We ran DFT-r2SCAN on tetragonal Co₄Sc₃LaGe₂Si₂ (space group I4mm) (-2% biaxial strain in the (001) plane) and found that its ΔE vs. the undeformed cell is 7.456 meV atom⁻¹ and its average of the two in-plane principal stresses (tension taken as positive) is -3.947 GPa.
When InAl2 (space group P-3m1) (-3% biaxial strain in the (0001) plane) is calculated with PET-MAD-S 1.6 (machine-learned potential), the ΔE vs. the undeformed cell is 10.76 meV atom⁻¹ and the average of the two in-plane principal stresses (tension taken as positive) is -3.359 GPa.
When monoclinic Zn₄TeSSe₂ (space group Cm) (+2.4% uniaxial strain along [010]) is calculated with DFT-PBEsol, the ΔE vs. the undeformed cell is 2.696 meV atom⁻¹ and the longitudinal stress in uniaxial tension (+) or compression (−) is 1.789 GPa.
When orthorhombic IrCr₂ (space group Cmcm) (-3% biaxial strain in the (001) plane) is calculated with DFT-r2SCAN, the ΔE vs. the undeformed cell is 21.54 meV atom⁻¹ and the average of the two in-plane principal stresses (tension taken as positive) is -8.312 GPa.
We ran SevenNet-0 (machine-learned potential) on Ti2TaNbCo12 (space group P4/mmm) (+1.6% uniaxial strain along [100], other dimensions held) and found that its ΔE vs. the undeformed cell is 2.130 meV atom⁻¹ and its longitudinal stress in uniaxial tension (+) or compression (−) is 3.513 GPa.
We ran PET-MAD-S 1.6 (machine-learned potential) on rhombohedral Ga₃In₂N₅ (space group R3m) (+1% uniaxial strain along [11-20], other dimensions held) and found that its ΔE vs. the undeformed cell is 1.089 meV atom⁻¹ and its longitudinal stress in uniaxial tension (+) or compression (−) is 2.718 GPa.
We ran DFT-PBEsol on rhombohedral Al₂PAs (space group R3m) (-2.4% biaxial strain in the (10-10) plane) and found that its ΔE vs. the undeformed cell is 12.55 meV atom⁻¹ and its average of the two in-plane principal stresses (tension taken as positive) is -3.887 GPa.
We ran DFT-r2SCAN on tetragonal VZr₈ (space group I4/mmm) (+3% biaxial strain in the (001) plane) (remark: doubtful) and found that its ΔE vs. the undeformed cell is 17.88 meV atom⁻¹.